DFT results

The reaction Al(iBu)3 → C12H26Al* + H* (by C-H scission; Al(iBu)3 = triisobutylaluminium) at a full inhibitor layer of butanethiol (bound by BuSH → C4H9S* + ½ H2; 6.1 per nm²) on bare W(110) (1.48 nm² cell) was studied in r2SCAN+rVV10 (remark: not checked against measurements; from a constrained structure, not a true saddle), where its ETS − E(separated reactants) equals 4.27 eV, its activation barrier from the adsorbed state equals 4.81 eV and its ETS(inhibited) − ETS(uninhibited), each at its best site equals 6.96 eV.
Within optB88-vdW//r2SCAN+rVV10, the reaction [C6H8]H* + RuO4 → [C6H8]ORuO2(OH)* at a full inhibitor layer of 1-hexyne (bound by BuCCH → C6H9* + ½ H2; 6.3 per nm²) on bare Ru(0001) surface (surface cell area 1.57 nm²) (remark: not checked against measurements; an unconfirmed saddle) is found to have an ETS − E(separated reactants) of 0.40 eV.